Q: What does r²SCAN give for ordered Ta0.5Nb0.5N in Amm2 (Amm2 chemical order, 42% hetero-pairs) (remark: doubtful: it includes the strain energy of another functional's geometry)?
A: The energy relative to the Amm2 order with 58% unlike pairs is -0.919 meV/atom.